{"compound": "AlN", "system": "Li migration by the interstitial mechanism, wurtzite, charge +1", "method": "r2SCAN meta-GGA", "remark": "this method missed its lab check", "migration energy along the [0 0 1] direction [eV]": 1.44}
{"compound": "Y2Hf2N3", "space_group": "C2/m", "system": "N migration by the vacancy mechanism, path: the easiest", "method": "r²SCAN on a learned potential's paths", "migration energy ΔE_m [eV]": 2.90}
{"compound": "zinc-blende cadmium telluride", "system": "Au hopping between interstitial positions, +1 charge state", "method": "RPA+ on HSE06's orbitals", "remark": "this method missed its lab check", "migration barrier in all three dimensions [eV]": 0.48}
{"compound": "BN", "space_group": "F-43m", "system": "Au migration by the interstitial mechanism, zinc-blende, charge -1", "method": "r2SCAN meta-GGA", "energy barrier for three-dimensional migration [eV]": 5.45}
{"compound": "calcium scandate", "space_group": "No. 62", "system": "vacancy-mediated O self-diffusion, ion charge: -2, path: the easiest", "method": "r²SCAN on a learned potential's paths", "migration energy ΔE_m [eV]": 0.76}
{"compound": "zinc-blende gallium(III) arsenide", "system": "Mo hopping between interstitial positions, neutral", "method": "RPA+ on r²SCAN's orbitals", "remark": "If the spin changes on the way, to 4 unpaired electrons, the barrier in r2SCAN could be as low as 1.26 eV; If the spin changes on the way, to 4 unpaired electrons, the barrier in HSE06 could be as low as 1.27 eV; If the spin changes on the way, to 2 unpaired electrons, the barrier in r2SCAN in the smaller cell could be as low as 1.69 eV", "migration barrier in all three dimensions [eV]": 2.10}
{"compound": "zinc-blende ZnS", "system": "Ga hopping between interstitial positions, +3 charge state", "method": "RPA+ on r²SCAN's orbitals", "remark": "this method missed its lab check", "migration barrier in all three dimensions [eV]": 2.17}
{"compound": "bixbyite indium sesquioxide", "system": "Au hopping between interstitial positions, +3 charge state", "method": "r2SCAN meta-GGA", "remark": "this method missed its lab check", "migration barrier in all three dimensions [eV]": 1.44}
{"compound": "niobium subcarbide", "space_group": "No. 164", "system": "vacancy-mediated Nb self-diffusion, path: the easiest", "method": "r²SCAN on a learned potential's paths", "migration energy ΔE_m [eV]": 2.47}
{"compound": "orthorhombic disilicon dinitride oxide", "system": "Ni hopping between interstitial positions, neutral", "method": "RPA+ on HSE06's orbitals", "remark": "this method missed its lab check", "migration energy along the [0 0 1] direction [eV]": 0.64}
{"compound": "β-gallia", "space_group": "No. 12", "system": "Au hopping between interstitial positions, +1 charge state", "method": "HSE06 hybrid DFT", "migration energy along [0 1 0] [eV]": 0.69}
{"compound": "diamond-cubic germanium", "system": "Na hopping between interstitial positions, +1 charge state", "method": "HSE06 hybrid DFT", "migration barrier in all three dimensions [eV]": 0.97}
{"compound": "zinc-blende ZnSe", "space_group": "No. 216", "system": "vacancy-assisted diffusion of substitutional Mg on Zn sites, -2 charge state", "method": "HSE06 hybrid DFT", "energy barrier for three-dimensional migration [eV]": 1.31, "energy of the highest-lying transition state in which the impurity atom moves [eV]": 0.71}
{"compound": "Cu2HfIn", "space_group": "No. 225", "system": "Cu hopping between interstitial positions, path: the easiest", "method": "r²SCAN on a learned potential's paths", "migration energy ΔE_m [eV]": 0.10}
{"compound": "rutile titania", "space_group": "No. 136", "system": "vacancy-assisted diffusion of substitutional N on O sites, +1 charge state", "method": "HSE06 hybrid DFT", "remark": "The test that the top is a first-order saddle didn't settle", "energy barrier for three-dimensional migration [eV]": 1.43, "energy of the highest-lying transition state in which the impurity atom moves [eV]": 1.38}
{"compound": "ordered zinc-blende InGaAs2", "system": "Pd hopping between interstitial positions, neutral", "method": "RPA+ on r²SCAN's orbitals", "migration energy within the (0 0 1) plane [eV]": 0.21}